Computed values

Q: What does r2SCAN+rVV10 with HSE06 band edges give for interstitial Ar in MgZnSe2 in P-4m2 (an ordered alloy) (remark: the carriers may be the host's own; a lower state may be missing)?
A: The zero-phonon transition energy for electron capture by the q = +2 defect is 2.18 eV, the lattice reorganization energy λ (e⁻ capture, initial q = +2) is 1.45 eV, the ⟨ħω⟩ (e⁻ capture, initial q = +2) is 24 meV, the lower-bound Huang-Rhys factor for capture of an electron by the defect with charge +2 is 61.0, the classical barrier height E_b for radiationless electron capture at defect charge +2 is 0.09 eV and the PL FWHM (300 K, electron capture, initial charge +2) is 0.67 eV.

Task: estimate the transition-state theory on r2SCAN+rVV10 result for the etch step (*N)2Si(OH)2 + H2O(g) + H2O(g) → (*N)Si(OH)3 + *NH + H2O(g) (H2O breaking the Si-N back bond, with a second H2O as the proton's relay; once the site has reacted with 1 H2O) on β-Si3N4(10-10) with 4.5 × 10¹⁴ NH2/cm² and 4.5 × 10¹⁴ NH/cm² (periodic slab with a lateral area of 1.32 nm²) (remark: this method missed its lab check on barriers).
Answer: log10(k/s⁻¹) for barrier crossing from the adsorbed state at 25 °C -30.4, log10(k/s⁻¹) for barrier crossing from the adsorbed state at 250 °C -12.6 and log10(k/s⁻¹) for barrier crossing from the adsorbed state at 600 °C -3.2